| Crystal | Symmetry | Case | Functional | Remark | Result |
|---|---|---|---|---|---|
| PbPt₅P | P4/mmm, #123 | - | r²SCAN | - | V/N 16.5 A^3/atom |
| NaKO | P4/nmm, #129 | - | HSE06 | - | computed energy gap 3.95 eV |
| La2Tl | I4/mmm | (001) surface | PBE | - | E_surf 0.54 J m-2 |
| RbLiSe | P4/nmm | - | r2SCAN+rVV10 | - | V/N 26.0 A^3/atom |
| half-Heusler BiNiY | - | - | r2SCAN+rVV10 | - | computed energy gap 0.30 eV |
| (11-21) AgLuGe surface | P-62m, #189 | - | PET-MAD (on structures that it relaxed, not DFT) | - | E_a(NH₃(g) dissociative adsorption, MLIP//MLIP) 0.00 eV; activation energy for NH₃* dissociation (ML potential energies and geometries) 0.97 eV |
| Ag₂PbO₂ (silver plumbite) | C2/c, #15 | - | r²SCAN | - | net spin moment 0.00 Bohr magnetons per atom |
| Ga₃Ni₂La | P6/mmm, #191 | - | r²SCAN | - | net spin moment 0.00 Bohr magnetons per atom |
| Zr₂NiS₄ | P-3m1, #164 | - | a learned potential, on slabs that it relaxed and DFT didn't | - | average surface energy of the equilibrium crystal shape from slabs relaxed with a machine-learned potential rather than DFT 0.57 J m-2; relative area of the predominant {hkl} family on the equilibrium crystal shape (ECS), from MLIP-optimized slabs without DFT reoptimization 50 %; Wulff shape flatness (MLIP-relaxed slabs, no DFT relaxation) 2.12; equilibrium morphology elongation (slabs optimised with an ML potential, not with DFT) 1; sphericity of the equilibrium crystal shape from slabs relaxed with a machine-learning potential rather than DFT 0.80 |
| Ga₃InAs₄ (strain: −1.5%) | - | - | VASP (mBJ) | - | log10(direct Auger coefficient C_n) -28.87 cm⁶/s; log10 of the direct hole Auger coefficient C_p -29.12 cm⁶/s; min(ΔE_ΓX, ΔE_ΓL) 0.349 eV |
| Be₁₅GeS₁₆ | I-43m, #217 | - | r²SCAN | - | net spin moment 0.00 Bohr magnetons per atom |
| In₃Pt₅ | Immm, #71 | - | r²SCAN | - | V/N 18.4 A^3/atom |
| (0001) SnGeO₃ surface | P-31c, #163 | - | r2SCAN+rVV10 | - | ionization energy (IE) calculated with a semilocal XC functional 4.81 eV; electron affinity (semilocal DFT) 2.85 eV |
| (100) Ni₂Mg₂Si surface | Immm, #71 | - | the study of a molecule's splitting in DFT (r2SCAN, on a path from the gas that only a learned potential relaxed) | - | H₂ dissociation barrier starting from the gas-phase molecule at the r2SCAN level 0.00 eV |
| CdB2O4 | P63 | - | r²SCAN | - | D_calc 5.38 g/cm3; energy relative to competing phases 6 meV atom⁻¹; cohesive energy per atom 5.80 eV/atom |
| 2:1 CN:P mixed monolayer on the carbon face of cubic (3C) SiC(111) strained by +2.5% | - | - | Our DFT code (LDA) | counted from the hydrogen-terminated face | surface stress change -5.25 N/m |